Simulation summary

* RuAl2 [No. 70], under uniaxial strain of +1.5% in the [010] direction, other dimensions fixed: DFT-LDA ΔE vs. the undeformed cell 3.131 meV/atom, uniaxial stress σ (positive in tension) 4.885 GPa